gallium dangling bond back-bonded to three nitrogen atoms near the interface of Al₂O₃ with the (0001) surface of Al₀.₂₅Ga₀.₇₅N, 0.9 Å into the Al0.25Ga0.75N from interface 1, the Ga face, (0001), of Al0.25Ga0.75N against Al2O3, total charge 0, reaction: Ga• + HF → Ga-F + H / r2SCAN+rVV10 (remark: one path at one site in one model; not checked against measurements) / E(separated products) − E(separated reactants): 0.25 eV
single Mg adatom on F-terminated Si(111) (one F per surface Si atom) / HSE06+D3(BJ)//r2SCAN+rVV10 (remark: the same calculation in r2SCAN+rVV10 missed its lab check on metal adatoms; the program warned about an electronic state; an idealized termination) / Eb of the adatom relative to the free atom (negative = bound): -0.726 eV
(110) surface of aluminum, initially bare, with 2.2 oxygen atoms added per square nanometer, recoil ejection of AlO from the surface, whole AlO group kicked away from the surface along its normal, ligands shared with neighbours included, 6 Al-Al, 1 Al-O and 2 O-Al surface bonds, Al 1.29 Å below the topmost atom, 0.90 nm² slab cell at 0 K, single trajectory, 8.59 eV recoil, fragment = kicked atoms and clinging ligands, less whatever has broken away / r2SCAN molecular dynamics / total on-site magnetic moment of the departing fragment's atoms at 8.66 fs: 0.00 Bohr magnetons / total on-site magnetic moment of the departing fragment's atoms at 17.92 fs: 0.00 Bohr magnetons / total on-site magnetic moment of the departing fragment's atoms at 29.14 fs: 0.00 Bohr magnetons / total on-site magnetic moment of the departing fragment's atoms at 40.02 fs: 0.00 Bohr magnetons / total on-site magnetic moment of the departing fragment's atoms at 53.2 fs: 0.00 Bohr magnetons / total on-site magnetic moment of the departing fragment's atoms at 69.17 fs: 0.22 Bohr magnetons
reaction Co(iPr-amd)2(g) + CH3CH(CH3)OH(g) → Co(s) + 2 HiPr-amd(g) + CH3C(CH3)O(g), HiPr-amd: N,N'-diisopropylacetamidine, iPr-amd: N,N'-diisopropylacetamidinate / ωB97M(2) with measured sublimation enthalpies (remark: the same calculation in ωB97M-V missed its lab check) / ΔrH(298 K): -0.34 eV